BaGe5 [Imma], As substituting for Ge (site 1 of 3), 3.33% As by vdW-DF-cx -> density of states within about 0.4 eV of the Fermi level 0.295 states/eV per atom
WV₂RuO₁₀ [Pmn2₁] by r2SCAN+rVV10 -> density of states within about 0.4 eV of the Fermi level 0.223 states/eV per atom
MoSiC2 [P63mc], Al substituting for Si, 1 in 8 by DFT-PBE -> density of states within about 0.4 eV of the Fermi level 0.446 states/eV per atom
WTaTe₄ [P6̄m2], neutral antisite Ta on the W sublattice (Ta_W), simulation box of 24 atoms by r2SCAN+rVV10 (remark: doubtful) -> density of states within about 0.4 eV of the Fermi level 0.552 states/eV per atom
AgSe [F-43m] by PBE+D3(BJ) -> density of states within about 0.4 eV of the Fermi level 0.822 states/eV per atom
SnSi₂Ge₃ [P3m1], neutral missing Si atom (V_Si) (site 2 of 2), simulation box of 24 atoms by DFT (LDA) -> density of states within about 0.4 eV of the Fermi level 0.202 states/eV per atom
SnTaSe₄ [P3̄m1] by DFT (LDA) -> density of states within about 0.4 eV of the Fermi level 0.332 states/eV per atom
YCuAs2 [P4/nmm], Sn substituting for As (4-fold site), 1 in 16 by DFT-PBEsol -> density of states within about 0.4 eV of the Fermi level 0.292 states/eV per atom
ditantalum nitride [P3̄1m], substitutional Sb impurity at the Ta site (Sb_Ta), 16.7% Sb doping by DFT (LDA) -> density of states within about 0.4 eV of the Fermi level 0.376 states/eV per atom
Co₄ScYB₄ [P4/mmm], substitutional Zr impurity at the Y site (Zr_Y), sublattice concentration 1/4 by DFT-PBE -> density of states within about 0.4 eV of the Fermi level 0.472 states/eV per atom
WNbTa₂C₄ [P3m1], substitutional Bi impurity at the Ta site (Bi_Ta) (site 2 of 2), sublattice concentration 1/8 by SCAN -> density of states within about 0.4 eV of the Fermi level 0.252 states/eV per atom
WZrS₂Se₂ [P3m1] by LDA (VWN) -> density of states within about 0.4 eV of the Fermi level 0.264 states/eV per atom
Ba2CuHgS4 [P4/mmm], Se substituting for S (5-fold site), 1 in 16 by revPBE (remark: doubtful) -> density of states within about 0.4 eV of the Fermi level 0.124 states/eV per atom
anti-CdI2-type dititanium oxide, substitutional vanadium impurity at the Ti site, 5.56% V doping by WC -> density of states within about 0.4 eV of the Fermi level 0.455 states/eV per atom
NiAl₂ [P3̄m1], neutral H at an interstitial site (Hᵢ), simulation box of 27 atoms by DFT (LDA) -> density of states within about 0.4 eV of the Fermi level 0.412 states/eV per atom
Nb₂TaHfN₄ [Pmm2], neutral antisite Nb on the Hf sublattice (Nb_Hf), simulation box of 32 atoms by DFT-PBEsol -> density of states within about 0.4 eV of the Fermi level 0.269 states/eV per atom
SnAuLa [P6₃mc], substitutional Li impurity at the Au site (Li_Au), 8.33% Li doping, +1.2% biaxial strain in the (0001) plane by DFT-PBE -> density of states within about 0.4 eV of the Fermi level 0.226 states/eV per atom
ThCr2Si2-type Pd₂LaAs₂, neutral antisite Pd on the La sublattice (Pd_La), simulation box of 25 atoms by r2SCAN+rVV10 -> density of states within about 0.4 eV of the Fermi level 0.407 states/eV per atom
TaMoS4 [P-6m2], Sb substituting for Ta, 25% Sb by r2SCAN+rVV10 -> density of states within about 0.4 eV of the Fermi level 0.194 states/eV per atom
AlAgMn₂ [P4/mmm], substitutional Cu impurity at the Mn site (Cu_Mn), 25% Cu doping by DFT (LDA) (remark: not the ground state) -> density of states within about 0.4 eV of the Fermi level 0.808 states/eV per atom, spin polarisation near the Fermi level -38.38 %, net spin moment of the cell 7.941 μB, largest spin moment on one atom 2.789 μB
MnFeNi [P3m1] by DFT-PBE -> density of states within about 0.4 eV of the Fermi level 1.467 states/eV per atom
alpha-tin monoxide, neutral Sn self-interstitial (Snᵢ), simulation box of 32 atoms by DFT (LDA) -> density of states within about 0.4 eV of the Fermi level 0.113 states/eV per atom
cubic Laves phase Mo₂Zr, substitutional Ta impurity at the Zr site (Ta_Zr), sublattice concentration 1/8 by DFT-PBEsol -> density of states within about 0.4 eV of the Fermi level 0.622 states/eV per atom
Pd2GeSi [P21/m], Zn substituting for Si, 12.5% Zn by DFT-PBEsol -> density of states within about 0.4 eV of the Fermi level 0.259 states/eV per atom